When one He atom in amorphous SiBCN with 8% H (modelled as Si28B24N54C8H10) (at one cell's bottleneck, in a ring of 4 Si, 5 B and 9 N atoms, centred 1.82 Å from the nearest atom of the undisturbed glass, closest contact He to H 1.91 Å) is calculated with rev-vdW-DF2 on r²SCAN+rVV10 geometries (remark: not checked against measurements; the glass is a bond-switching model), the percolation barrier for permeation through the glass, measured from the free gas is 0.12 eV and the overall diffusion barrier along the optimal minimum-energy path (MEP) through the glass, referenced to the lowest-energy site is 0.19 eV.
We ran r²SCAN+rVV10 on one H2O molecule in standard-density a-SiO2 network prepared by the bond-switch technique (diffusion bottleneck of a single cell, in an Si7O7 ring, centered 2.37 Å from the closest atom of the guest-free glass, closest contact d(H–O) = 1.72 Å) (remark: not checked against measurements; the glass is a bond-switching model) and found that its percolation barrier for permeation through the glass, measured from the free gas is 0.08 eV, its overall diffusion barrier along the optimal minimum-energy path (MEP) through the glass, referenced to the lowest-energy site is 0.70 eV and its permeation-barrier zero-point correction ΔE_ZPE is 0.11 eV.